crystal, symmetry, functional, temperature coefficient of resistivity at 300 K [% per K], resistivity ρ at T = 77 K [μΩ·cm], resistivity of a 8 nm nanowire along the most favorable of the three axes at 300 K [μΩ·cm], current-weighted electron mean free path at 300 K [nm], Drude momentum relaxation time at 300 K [fs], Wiedemann–Franz estimate of κ_e at T = 300 K [W/m-K]
D024 TiPd3, P63/mmc, DFT (r2SCAN), 0.37, 5.1, 87, 19, 25, 20
Ni2Zn11, I-43m, DFT (r2SCAN), 0.35, 1.6, 53, 30, 26, 83
PdCo₂Te₄, Fd3̄m, PBEsol with spin–orbit coupling, 0.36, 9.0, 89, 7.8, 16, 13
C54 titanium digermanide, Fddd, DFT (r2SCAN), 0.38, 1.7, 28, 11, 14, 52
Ti₃HfN₄, Pm3̄m, DFT (r2SCAN), 0.41, 2.2, 26, 3.1, 3.9, 34
Mg₂Ca, P6₃/mmc, DFT (r2SCAN), 0.37, 1.7, 28, 14, 22, 59
Ag₂Na, Fd3̄m, DFT (r2SCAN), 0.34, 1.3, 26, 24, 22, 120
InSc₆S₄, Cmcm, DFT (r2SCAN), 0.37, 14, 91, 3.6, 11, 7.6
indium triphosphide, R3̄m, DFT (r2SCAN), 0.38, 11, 190, 14, 22, 9.5
Ir₂LaGeSi, I4mm, DFT (r2SCAN), 0.37, 2.8, 18, 12, 17, 43
TiZrAs, I4/mmm, DFT (r2SCAN), 0.39, 2.2, 32, 9.4, 19, 36
RhMoTa₂, Fm3̄m, PBEsol with spin–orbit coupling, 0.35, 6.0, 45, 2.9, 5.5, 21
L21 InPd₂Sc, -, DFT (r2SCAN), 0.34, 3.6, 26, 6.6, 8.4, 44
BiZrSc, P4/nmm, DFT (r2SCAN), 0.36, 9.1, 53, 3.5, 8.8, 14
TiP-type HfAs, -, DFT (r2SCAN), 0.35, 6.6, 55, 7.8, 14, 20
Ga₂Lu, Imma, DFT (r2SCAN), 0.35, 4.5, 27, 6.2, 9.0, 29
ScRe2, P63/mmc, DFT (r2SCAN), 0.36, 5.9, 35, 3.9, 7.1, 19
SmRu2B2, Fddd, DFT (r2SCAN), 0.39, 8.2, 61, 5.2, 11, 14
D022 Ni₃V, I4/mmm, DFT (r2SCAN), 0.39, 1.3, 27, 9.6, 24, 54
Ba4PtGa3, Pmm2, DFT (r2SCAN), 0.34, 50, 140, 1.3, 3.8, 3.4
C14 CeOs2, P63/mmc, PBEsol with spin–orbit coupling, 0.34, 22, 77, 1.6, 6.7, 6.9
Sc₃GeSe₂, Immm, DFT (r2SCAN), 0.38, 2.3, 30, 10, 16, 37
InPt₅Si, P4/mmm, PBEsol with spin–orbit coupling, 0.35, 4.6, 36, 8.1, 14, 31
Sc₂BaSb₂O, P4/mmm, DFT (r2SCAN), 0.39, 6.9, 56, 13, 27, 13
Zr₁₀Ge₆C, P3̄1m, DFT (r2SCAN), 0.36, 12, 49, 4.3, 12, 9.9
HfGeSe, P4/nmm, PBEsol with spin–orbit coupling, 0.37, 3.7, 69, 19, 31, 28
AgMn₂Ti₃, P4/mmm, DFT (r2SCAN), 0.38, 3.9, 45, 6.0, 14, 25
WNiP2, P63/mmc, DFT (r2SCAN), 0.38, 3.3, 40, 11, 18, 32
Al₃Cu₂PtZr₃, P6̄2m, DFT (r2SCAN), 0.37, 7.0, 40, 5.6, 15, 15
C15b SnCu₄Mg, -, DFT (r2SCAN), 0.35, 1.8, 38, 26, 28, 76
Sr3Ag2, R-3, DFT (r2SCAN), 0.34, 9.5, 54, 7.8, 19, 18
Ta3Si, P42/n, DFT (PBEsol), 0.36, 23, 150, 2.6, 12, 5.5